DFT results

Crystal  Symmetry  Case  Theory  Smallest-magnitude principal component of the carbon-13 HFC tensor [MHz]  Principal ¹³C hyperfine coupling constant of intermediate magnitude [MHz]  Largest-magnitude principal component of the carbon-13 HFC tensor [MHz]  Core spin-polarisation contribution to the ¹³C Fermi contact term [MHz]
4H-SiC  P63mc  Ru on Si's site, 4H polytype, charge -1, spin 1/2, on the hexagonal site of Si, about Cs symmetry, nucleus: C with 3 Si at 1.83 Å and 1 Ru at 2.07 Å, 2.07 Å from the atom with the most spin  hybrid DFT (HSE06)  9.81  9.92  28.8  -5.83
diamond (carbon)  -  S at a substitutional site, charge +1, spin 1/2, about C3v symmetry, nucleus: C with 3 C at 1.52 to 1.54 Å and 1 S at 1.69 Å, 1.69 Å from the atom with the most spin, mean of 3 alike  hybrid DFT (HSE06)  48.5  50.4  65.2  -3.33